Computed values

According to r2SCAN, Sr8Ca18HgO27 (01-12) [R-3m] has an IP of 4.02 eV. According to r²SCAN+rVV10, tin ditelluride (SnTe2) [P-3m1] has a theoretical density of 6.41 g/cm³, a formation energy ΔEcp relative to the most competing phases of 51 meV per atom, an E_coh per atom of 2.97 eV atom⁻¹ and an electronic density of states at the Fermi level N(EF) of 0.32 per eV per atom. According to r²SCAN+rVV10, PrRh2Zn9 [I41/amd] (remark: 4f moments left out) has a magnetic moment per atom of 0.00 μB/atom. At the r²SCAN+rVV10 level, Sr4Mg3Ga5 [P63/mmc] shows a volume per atom of 25.1 Å^3/atom. According to HSE06, Tl4Mg3F10 [I4/mmm] has a calculated minimum vertical gap between the valence and conduction bands of 4.65 eV. At the r2SCAN level, CuGeSiP3 [Cm] shows a rigidity modulus of 60 GPa and an E-modulus of 150 GPa. According to G0W0 with spin-orbit coupling, BiAsO4 [I41/a] has a calculated energy band gap of 4.38 eV. At the r2SCAN level, B19 WIr (100) shows a surface energy γ of 2.84 J m-2. According to r2SCAN, a neutral Co vacancy (V(Co)) in U2CoAl4Ge2 [I4/mmm] has a vacancy-induced change in total magnetic moment of 0.01 Bohr magnetons. According to LDA, Y3GeN2 (10-10) [P63/mmc] has a work function φ of 2.90 eV. At the r²SCAN+rVV10, against HSE06's band edges level, interstitial Ni (Ni(i)) in BaSn2S3 [P21/m] shows a depth of the donor charge transition level from the CBM of 1.29 eV, an EA − EV of 1.48 eV and an energy separation between the deepest defect level and the nearest band edge of 0.56 eV. At the r2SCAN level, Tb5Ge3C [P-31m] (no spin) shows a theoretical density of 8.09 g/cm³ and an electronic density of states at the Fermi level N(EF) of 0.536 per eV per atom. According to r2SCAN, Sc3MgAu4 [R-3m] has a theoretical density of 10.39 g/cm³, a formation energy ΔEcp relative to the most competing phases of -4 meV per atom, an E_coh per atom of 4.24 eV atom⁻¹ and an electronic density of states at the Fermi level N(EF) of 0.48 per eV per atom. According to r²SCAN+rVV10, CdAlBO4 [I-4] has a calculated minimum vertical gap between the valence and conduction bands of 4.13 eV. According to r2SCAN, the (011) surface of ScNi6Zn6 [Immm] (no spin) has a work function φ of 4.42 eV. According to r2SCAN, the (010) surface of PbB4O7 [Pmn21] has an IP of 6.88 eV. According to r2SCAN, LaNiZn4 [P-6m2] has a theoretical density of 7.50 g/cm³, a formation energy ΔEcp relative to the most competing phases of 13 meV per atom, an E_coh per atom of 2.76 eV atom⁻¹ and an electronic density of states at the Fermi level N(EF) of 0.54 per eV per atom. At the G0W0 from HSE06 level, AgGeSiP3 [Cm] (start: HSE06) shows a lowest direct QP gap from one-shot GW starting from HSE06 of 0.57 eV and a minimum direct gap minus fundamental gap (G0W0 on HSE06) of 0.06 eV. At the DD-RSH-CAM with spin-orbit coupling level, Mg2CdO3 [P-3m1] shows a calculated DD-RSH-CAM Eg(min. direct) − Eg(fundamental) of 0.19 eV. According to r²SCAN+rVV10, ordered Hf0.5Ti0.5O2 [P21212] has a theoretical density of 7.20 g/cm³, a formation energy ΔEcp relative to the most competing phases of 45 meV per atom and an E_coh per atom of 7.41 eV atom⁻¹. In experiments on Hf0.5Ti0.5O2 (Pbcn), the density is 7.21 g/cm³. According to r2SCAN, Na3CaMnN3 [C2/m] has a maximum local moment m_max of 0.94 Bohr magnetons, a Js of 0.00 T and a magnitude of the spin polarization at the Fermi level of 0.00 %. At the derived from HSE06, and from the study of doping limits (r²SCAN, against HSE06's band edges) level, Cu8GeS6 [Pmn21] shows a width of the Fermi-level window between the doping limits of 0.67 eV. According to r2SCAN, Hf2Rh3Cd [P4/mmm] has a calculated energy band gap of 0.00 eV. At the r2SCAN level, CaSiH [R-3m] shows an incompressibility of 58 GPa. According to r2SCAN, Pd8Se (310) [I4/mmm] has a surface energy γ of 1.17 J m-2. According to r2SCAN, NaBiTe2 [R-3m] has a volume per atom of 33.0 Å^3/atom. At the r2SCAN level, the (0001) surface of Mg14ZnAl [P-6m2] shows a surface energy γ of 0.60 J m-2. According to HSE06, TeSO4 [Cc] has a calculated energy band gap of 4.19 eV. According to r2SCAN, the (010) surface plane of titanium digermanide (TiGe2) [Cmcm] has a surface energy γ of 1.32 J m-2. According to r2SCAN, the (01-18) surface of Zr3NbC2N2 [R-3m] (remark: on (01−18), N next to Nb, H to N) has an E_ads(dissociated NH3, adjacent fragments, r2SCAN) of -0.50 eV. According to a hydrogen-like model (on r²SCAN's band mass), a Cu vacancy (V(Cu)) in keutschite (AgCu2AsS4) (remark: a hydrogen-like estimate) has a defect acceptor ionization energy EA − EV calculated with HSE06 of 0.04 eV and an ionisation energy of the defect's deepest level with respect to the nearer band edge (HSE06) of 0.04 eV. According to r²SCAN+rVV10, against HSE06's band edges, P at the Te position (P(Te)) in ordered Cd0.8Zn0.2Te [R3m] (remark: with a trapped carrier that spread in a larger cell) has an energy separation between the deepest defect level and the nearest band edge of 0.21 eV and a P acceptor binding energy measured from the VBM of 0.21 eV.